{"compound": "tetragonal ZnPdSrGe2 (100)", "space_group": "I-4m2", "system": "4.3 Å film", "method": "DFT-LDA", "density of states within about 0.2 eV of the Fermi energy [states/eV per atom]": 0.544}
{"compound": "Ga2PSb", "space_group": "C2/m", "method": "DFT-LDA", "density of states within about 0.2 eV of the Fermi energy [states/eV per atom]": 0.427, "mean carrier speed at the Fermi energy [10⁵ m/s]": 9.105}
{"compound": "rhombohedral InZnPtBa (11-20)", "space_group": "R3m", "system": "4.5 Å film", "method": "DFT (r2SCAN)", "density of states within about 0.2 eV of the Fermi energy [states/eV per atom]": 0.729}
{"compound": "Cu3Si", "space_group": "Pm-3m", "system": "(311) surface, 9.7 Å film", "method": "BEEF-vdW", "remark": "doubtful", "density of states within about 0.2 eV of the Fermi energy [states/eV per atom]": 0.334}
{"compound": "Sr3IrN3", "space_group": "P63/m", "system": "(0001) surface, 13.1 Å film", "method": "SG4", "density of states within about 0.2 eV of the Fermi energy [states/eV per atom]": 0.827}
{"compound": "PtSrAs", "system": "slab model of the (11-20) surface, about 11 Å thick (on the ordered crystal's own axes), with Na for the outermost Sr", "method": "HISS+SOC", "density of states within about 0.2 eV of the Fermi energy [states/eV per atom]": 0.450}
{"compound": "hexagonal Nb4GeC2Sb (11-20)", "space_group": "P-6m2", "system": "4.9 Å film", "method": "DFT (r2SCAN)", "density of states within about 0.2 eV of the Fermi energy [states/eV per atom]": 0.501}
{"compound": "RuTi", "system": "slab model of the (110) surface, about 9 Å thick, with Al for the outermost Ti", "method": "WC", "density of states within about 0.2 eV of the Fermi energy [states/eV per atom]": 0.617}
{"compound": "rhombohedral Hf2PSe", "space_group": "R3m", "method": "DFT (PBEsol)", "density of states within about 0.2 eV of the Fermi energy [states/eV per atom]": 0.605, "mean carrier speed at the Fermi energy [10⁵ m/s]": 4.773}
{"compound": "monoclinic Zr4N5 (001)", "space_group": "C2/m", "system": "6.8 Å film", "method": "r2SCAN+rVV10", "density of states within about 0.2 eV of the Fermi energy [states/eV per atom]": 0.244}
{"compound": "tetragonal GaNi2Mg", "space_group": "P4/mmm", "method": "HISS+SOC", "density of states within about 0.2 eV of the Fermi energy [states/eV per atom]": 0.347, "mean carrier speed at the Fermi energy [10⁵ m/s]": 7.384}
{"compound": "tetragonal Cu2YSi2 (100)", "space_group": "I4/mmm", "system": "5.9 Å film", "method": "hybrid DFT (HSE06)", "density of states within about 0.2 eV of the Fermi energy [states/eV per atom]": 0.351}
{"compound": "Zr4ScN5", "system": "slab model of the (110) surface, about 10 Å thick ({210} on the underlying cubic axes), with P for the outermost N", "method": "DFT (r2SCAN)", "density of states within about 0.2 eV of the Fermi energy [states/eV per atom]": 0.345}
{"compound": "α′-Ag3In", "space_group": "Pm-3m", "system": "(111) surface, 4.8 Å film", "method": "optB86b-vdW", "remark": "doubtful: the k-mesh, or the interpolation on it, may be too coarse", "density of states within about 0.2 eV of the Fermi energy [states/eV per atom]": 0.155}
{"compound": "Mg2La3Au3Sn", "space_group": "Amm2", "method": "DFT (PBEsol)", "density of states within about 0.2 eV of the Fermi energy [states/eV per atom]": 0.613, "isotropic shear modulus μ (Hill approximation) [GPa]": 28.90, "Young's modulus (Voigt–Reuss–Hill average) [GPa]": 76.35, "isotropic Poisson ratio (VRH)": 0.321, "polycrystalline longitudinal sound velocity [km/s]": 3.514, "transverse acoustic velocity vT in polycrystalline form [km/s]": 1.804}
{"compound": "tetragonal BiPd7Te2", "space_group": "I4/mmm", "method": "hybrid DFT (HSE06)", "density of states within about 0.2 eV of the Fermi energy [states/eV per atom]": 0.336}
{"compound": "tetragonal NiIr2 (110)", "space_group": "I4/mmm", "system": "9.5 Å film", "method": "DFT (PBEsol)", "density of states within about 0.2 eV of the Fermi energy [states/eV per atom]": 1.280}
{"compound": "Fe2Pd6Ag", "space_group": "C2/m", "system": "(100) surface, 8.1 Å film", "method": "hybrid DFT (HSE06)", "density of states within about 0.2 eV of the Fermi energy [states/eV per atom]": 0.298, "spin polarization ratio near the Fermi energy [%]": -22.29, "largest atomic spin magnetic moment [μB]": 3.697}
{"compound": "Ir2ZrSi", "system": "slab model of the (001) surface, about 10 Å thick (on the ordered crystal's own axes), with Co for the outermost Ir", "method": "DFT (r2SCAN)", "density of states within about 0.2 eV of the Fermi energy [states/eV per atom]": 0.337, "spin polarization ratio near the Fermi energy [%]": -23.05, "largest atomic spin magnetic moment [μB]": 1.657}
{"compound": "monoclinic AlCu4WTi2 (010)", "space_group": "P2_1/m", "system": "8.4 Å film", "method": "DFT (PBEsol)", "density of states within about 0.2 eV of the Fermi energy [states/eV per atom]": 0.713}
{"compound": "Ba2Ga3Si", "space_group": "P-6m2", "system": "(11-20) surface, 6.5 Å film", "method": "hybrid DFT (HSE06)", "density of states within about 0.2 eV of the Fermi energy [states/eV per atom]": 0.544}
{"compound": "rhombohedral NiB4 (11-20)", "space_group": "R-3m", "system": "5.8 Å film", "method": "DFT (PBEsol)", "density of states within about 0.2 eV of the Fermi energy [states/eV per atom]": 0.146}
{"compound": "orthorhombic Rh3GeBi2 (100)", "space_group": "Cmc2_1", "system": "11.6 Å film", "method": "r2SCAN+D3(BJ)", "density of states within about 0.2 eV of the Fermi energy [states/eV per atom]": 0.636}
{"compound": "AgAuPdSn", "space_group": "F-43m", "method": "BEEF-vdW", "density of states within about 0.2 eV of the Fermi energy [states/eV per atom]": 0.370, "mean carrier speed at the Fermi energy [10⁵ m/s]": 8.921}
{"compound": "MgPtIn", "space_group": "I4mm", "system": "(100) surface, 5.2 Å film", "method": "DFT (r2SCAN)", "density of states within about 0.2 eV of the Fermi energy [states/eV per atom]": 0.373}
{"compound": "tetragonal Fe8Si (101)", "space_group": "I4/mmm", "system": "12.5 Å film", "method": "hybrid DFT (HSE06)", "density of states within about 0.2 eV of the Fermi energy [states/eV per atom]": 0.368, "spin polarization ratio near the Fermi energy [%]": -35.92, "largest atomic spin magnetic moment [μB]": 3.154}
{"compound": "YbPtSb", "space_group": "F-43m", "system": "(110) surface, 9.2 Å film", "method": "hybrid DFT (HSE06)", "density of states within about 0.2 eV of the Fermi energy [states/eV per atom]": 0.515}
{"compound": "tetragonal Mo4Ta5 (110)", "space_group": "I4/mmm", "system": "6.8 Å film", "method": "DFT-LDA", "density of states within about 0.2 eV of the Fermi energy [states/eV per atom]": 0.964}
{"compound": "monoclinic CoZr2Si2", "space_group": "C2/m", "method": "DFT (r2SCAN)", "density of states within about 0.2 eV of the Fermi energy [states/eV per atom]": 0.669}
{"compound": "hexagonal MoMnP2 (11-20)", "space_group": "P6_3/mmc", "system": "4.8 Å film", "method": "DFT (PBEsol)", "density of states within about 0.2 eV of the Fermi energy [states/eV per atom]": 0.644, "spin polarization ratio near the Fermi energy [%]": -19.13, "largest atomic spin magnetic moment [μB]": 2.431}
{"compound": "tetragonal Al3Sc5 (100)", "space_group": "I4/mmm", "system": "4.3 Å film", "method": "DFT (r2SCAN)", "density of states within about 0.2 eV of the Fermi energy [states/eV per atom]": 1.306}
{"compound": "tetragonal MoWNb", "space_group": "I4mm", "method": "hybrid DFT (HSE06)", "density of states within about 0.2 eV of the Fermi energy [states/eV per atom]": 0.326, "mean carrier speed at the Fermi energy [10⁵ m/s]": 9.237}